- isolated system of one neutral strontium atom and one neutral molybdenum atom, lowest unrestricted SCF solution located: scalar-relativistic r2SCAN ⟨S²⟩ at 0.8 Å 0.00, ⟨S²⟩ at 0.9 Å 0.00, ⟨S²⟩ at 1 Å 2.01, ⟨S²⟩ at 1.1 Å 2.01, ⟨S²⟩ at 1.2 Å 2.01, ⟨S²⟩ at 1.3 Å 2.01
- ZnInGaO4 in R3m, Li on Ga's site, ordered model, charge -2: r2SCAN radial distance R of the 3 nearest O atoms from Li 2.01 Å, harmonic lithium–oxygen stretch constant for the 3 closest oxygen atoms 1.0 eV/Å², 4th shortest Li–O interatomic distance 2.03 Å, bond-stretching force constant k between Li and its 4th closest O atom 0.7 eV/Å², 5th shortest Li–O interatomic distance 2.19 Å, bond-stretching force constant k between Li and its 5th closest O atom -0.4 eV/Å²